compound	space group	case	functional	remark	substitution energy [eV]
Au2Pd3Sn2	C2/m, monoclinic	substitutional Ga on the Au site (Ga_Au), site fraction 1/8	PET-OMat-S (machine-learned potential)	-	-0.29
Cd2Zn5S7	R3m, rhombohedral	substitutional N on the S site (N_S) (site 5 of 7), site fraction 1/21	vdW-DF-C09	doubtful: it includes the strain energy of another functional's geometry	3.01
AlB2-type ZrB2	P6/mmm	Fe substituting for Zr, 1 in 8	MS0	doubtful: it includes the strain energy of another functional's geometry	3.79
Hf5Co2Pt	Fmmm, orthorhombic	substitutional Ag on the Pt site (Ag_Pt), site fraction 1/4	r2SCAN+SOC	doubtful: it includes the strain energy of another functional's geometry	2.50
RbTlI2	R3m	Hg substituting for Tl, 1 in 7	DFT-LDA	doubtful: it includes the strain energy of another functional's geometry	1.73
Ti3TaAl4	P4/mmm, tetragonal	substitutional Ga on the Al site (Ga_Al) (next to 4 Al and 8 Ti), site fraction 1/16	r2SCAN meta-GGA	-	-0.15
K2HgSiTe4	I-42m	Au substituting for Hg, 1 in 4	rev-vdW-DF2	doubtful: it includes the strain energy of another functional's geometry	0.95
La2Ir3AgSb4	P-4m2, tetragonal	substitutional Pt on the Ir site (Pt_Ir) (4-fold site), site fraction 1/12	r2SCAN+SOC	doubtful: it includes the strain energy of another functional's geometry	-1.04
ordered In0.875Ga0.125As0.625Sb0.375	Pm, monoclinic	substitutional S on the As site (S_As) (site 4 of 5), site fraction 1/10	HSE06 hybrid DFT	doubtful	0.23
SrPb2Te3	C2/m, monoclinic	substitutional In on the Pb site (In_Pb), site fraction 1/10	SevenNet-0 (machine-learned potential)	-	0.37
Sr8AuP5	I-4	Se substituting for P (site 2 of 2), 1 in 10	HSE06 hybrid DFT	doubtful: it includes the strain energy of another functional's geometry	-1.33
In7As4Sb3	R3, rhombohedral	substitutional P on the As site (P_As) (site 2 of 2), site fraction 1/8	DFT (PBEsol)	-	0.04
Nb3S4	P63/m	F substituting for S (6-fold site), 1 in 16	SevenNet-0 (machine-learned potential)	-	-0.48
CuAu-type copper indium disulfide	-	substitutional Co on the In site (Co_In), site fraction 1/8	HSE06 hybrid DFT	doubtful: it includes the strain energy of another functional's geometry	0.57
NbCuIn2	P4/mmm, tetragonal	substitutional Ti on the Nb site (Ti_Nb), site fraction 1/8	optPBE-vdW	-	-0.62
Sc2ZrNi4Si4	Immm, orthorhombic	substitutional Pb on the Si site (Pb_Si) (6-fold site), site fraction 1/16	HSE06 hybrid DFT	-	2.61